Calculated properties

Task: estimate the scalar-relativistic r2SCAN result for an isolated neutral Xe–W atom pair (lowest potential curve found, separated-atom asymptote set to zero) (remark: not checked against measurements; lacks spin-orbit coupling, which matters here).
Answer: interatomic potential at 1.2 Å 141.2 eV, interatomic potential at 1.3 Å 96.46 eV, interatomic potential at 1.4 Å 65.91 eV, interatomic potential at 1.5 Å 44.84 eV, interatomic potential at 1.6 Å 30.44 eV and interatomic potential at 1.8 Å 14.10 eV

Task: estimate the DD-PBE0 + transition-state theory with r2SCAN prefactors result for H_i in a-In-Zn-O (In:Zn = 1:1) (162-atom model no. 1) (remark: a learned potential made the glass; the activation energy is too high, to judge by measurements).
Answer: E$_{a}$(D) of the defect (q = +1, 100–400 °C) 1.07 eV and log10 D$_{0}$ (cm²/s), q = +1, 100–400 °C -1.8

Task: estimate the RPBE ΔSCF on r2SCAN+rVV10 geometries result for a C atom (in C2H5; bonded to 3 H and C) of reacted EtI (split into C2H5 (on Ru) and I (on Ru)) on clean Ru(0001) (adsorbed at a surface density of 0.99 × 10¹⁴ per cm²) (remark: its lab check passed, but had no case like this; other products may be lower).
Answer: binding energy of the C 1s photoemission line (zero at the Fermi level, calibrated using one measured line) 284.38 eV

Q: What does DFT (r2SCAN) give for a substitutional C impurity at the O site in alpha-Al$_{2}$O$_{3}$ (R$\bar{3}$c, No. 167) (charge -1, C2 symmetry, local vibrational mode: the 2nd highest of 2) (remark: may lie within the host's longitudinal optical band)?
A: The fraction of the mode's kinetic energy localized on the defect's C atom is 0.59, the fraction of the mode's kinetic energy on an Al atom 1.88 Å from the defect's C (larger fraction of 2 such atoms) is 0.05, the kinetic energy distribution (KED) fraction for the more weakly contributing of 2 Al atoms located 1.88 Å from the defect C is 0.05 and the angle of the mode eigenvector to the crystallographic c axis at the defect's carbon atom is 90 deg.

Task: estimate the transition-state theory on r2SCAN+rVV10 result for MoF6 adsorbed on a full inhibitor layer of ethanol (bound by EtOH + OH* → C2H5O* + H2O; 3.4 per nm²), less one molecule per cell, on amorphous SiO2 with 4.1 OH per nm² (1.45 nm² cell, gas at 10 Pa) (remark: not checked against measurements; one patch of a glass that a learned potential made; the slab has a lower form; with estimated vibrations).
Answer: lg θ$_{eq}$ for molecular adsorption at 400 °C, with no reactions considered -9.6

Task: estimate the RPBE ΔSCF on r2SCAN+rVV10 geometries result for a C atom (bonded to 3 H and C; one of 2 alike) of intact adsorbed AlMe2(OiPr) on bare, unpassivated (110) RuAl (adsorbed at a surface density of 1.00 × 10¹⁴ per cm²) (remark: not checked against measurements; at best metastable, as a reacted form is lower).
Answer: core-level C 1s binding-energy shift (relative to C bonded to 3 H and C in gaseous AlMe2(OiPr), after adding the adsorbate-free surface's work function) -1.04 eV

Q: What does rev-vdW-DF2 give for the transfer of one hydrogen atom from adsorbed Mo(NH)Br$_{3}$ to the Mo/N-terminated β-Mo$_{2}$N(001) surface to leave adsorbed MoNBr$_{3}$ (remark: this method puts whole depositions too far uphill; the program warned about an electronic state)?
A: The ΔE$_{rxn}$ (species adsorbed separately) is -0.14 eV.

Task: estimate the a collision-limit estimate on ωB97M(2)//PBE0-D3(BJ) result for the gas-phase reaction Si(NMe2)3(NEt2) → Si(NMe2)2(NEt2) + NMe2 (remark: not checked against measurements).
Answer: log10 of the upper-bound first-order rate constant (s⁻¹) in the high-pressure limit at 200 °C -25.1, log10 of the upper-bound first-order rate constant (s⁻¹) in the high-pressure limit at 300 °C -17.1 and log10 of the upper-bound first-order rate constant (s⁻¹) in the high-pressure limit at 400 °C -11.5

Task: estimate the RPBE//rev-vdW-DF2 result for Br atom transfer from adsorbed Al(CH$_{3}$)$_{3}$Br to the Al-terminated Al$_{3}$Ta(110) surface, leaving Al(CH$_{3}$)$_{3}$* (remark: only an estimate, as no saddle converged).
Answer: activation energy from the adsorbed reactant 0.20 eV

Q: What does HSE06 band edges on the r2SCAN+rVV10 line-up give for a shorted capacitor of tetragonal (P4mm) KNbO3 (001) between Pd(001) electrodes (17 cation planes thick, ending in NbO2, fcc Pd strained to fit the film, abrupt single-domain model) (remark: this method missed its lab check; sensitive to the k-mesh; carriers spilled into the film in r2SCAN+rVV10, so barriers and fields reflect a pinned band edge, not the interface)?
A: The φ$_{Bn}$ at the interface where P points from the electrode into the film is 0.17 eV, the n-type SBH (polarization into the interface) is -0.22 eV, the depth of the valence-band maximum below the electrode Fermi level (P away from the interface) is 2.73 eV and the hole Schottky barrier height with polarization pointing toward the interface is 3.13 eV.

Q: What does CCSD(T)//PBE0-D3(BJ) give for the gas-phase reaction BMe2(NHiPr) → BMe2(NH2) + propene (remark: not checked against measurements)?
A: The Δ‡H at 298 K (one step) is 354.8 kJ/mol.

Task: estimate the PBE0-D3(BJ)//ωB97X-D3(BJ) result for F atom loss from gaseous CF$_{3}$CHF to form CF$_{3}$CH (parent molecule: 1,2,2,2-tetrafluoroethyl radical) (remark: not checked against measurements).
Answer: D_0 5.14 eV

Q: What does RPBE//r2SCAN+rVV10 give for the etch step (*C)3SiH + Br(g) → (*C)3Si• + HBr(g) (Br• taking H) on H-covered 4H-SiC(0001) with one adatom bound to each topmost Si (0.98 nm² surface cell) (remark: r2SCAN+rVV10 missed its lab check on barriers; no saddle was found; on the hexagonally stacked one of this polytype's two terraces; semilocal DFT tends to lower or remove radicals' barriers)?
A: The activation energy E$_{a}$ with respect to the adsorbed reactant state is 0.17 eV.

Q: What does LAK + Boltzmann transport with a constant mean free path give for CaPt2 (P63/mmc) (r2SCAN structure) (remark: the same calculation in r2SCAN missed its lab check; a component's sign depends on the scattering that is assumed)?
A: The ordinary low-field Hall coefficient R$_{H}$ for B ∥ a at 295 K (negative for electrons) is -5.73 ×10⁻¹⁰ m³/C, the normal Hall coefficient at 295 K in a weak magnetic field parallel to c (negative for n-type conduction) is -2.32 ×10⁻¹⁰ m³/C and the direction-averaged ordinary low-field Hall coefficient R$_{H}$ at 295 K (negative for electrons) is -4.59 ×10⁻¹⁰ m³/C.

Q: What does optB88-vdW//rev-vdW-DF2 give for the reaction WF6(g) + 3/2 SiH3CH3(g) → W(s) + 3/2 SiF4(g) + 9/4 H2(g) + 3/2 CH3(g) (remark: this method missed its lab check, putting depositions too far uphill)?
A: The electronic reaction energy ΔE$_{r}$ is -1.55 eV, the Gibbs free energy of reaction at 200 °C and 1 bar partial pressure of each gas is -3.35 eV, the Gibbs free energy of reaction at 300 °C and 1 bar partial pressure of each gas is -3.67 eV and the Gibbs free energy of reaction at 400 °C and 1 bar partial pressure of each gas is -4.00 eV.

Task: estimate the r2SCAN-D4/SMD//B3LYP-D4 with 12 explicit outer waters result for the acid dissociation [Mo(OH)$_{4}$(H$_{2}$O)$_{2}$] ⇌ [Mo(OH)$_{5}$(H$_{2}$O)]⁻ + H⁺ in water (remark: the same calculation in ωB97M-V/SMD missed its lab check; the method's mean absolute error on like measurements is 2.6 log units).
Answer: −log K$_{a}$ at 25 °C 6.5